ScTe (P4/nmm) by r²SCAN+rVV10 → Bader partial charge averaged over Sc sites 1.47 e, Bader partial charge averaged over Te sites -1.47 e
TiPd2Zn (I4/mmm) by r²SCAN → atomic volume 15 Å³/atom
tetragonal La₂HgGe₂ (P4/mbm, No. 127) by r²SCAN → reflectance at a wavelength of 450 nm 48 %, reflectance at a wavelength of 550 nm 52 %, reflectance at a wavelength of 633 nm 56 %, reflectance at a wavelength of 650 nm 57 %
TiAl2Si (I4/mmm) by r²SCAN → real permittivity ε′ at 633 nm 14, imaginary part of the dielectric function at 633 nm 33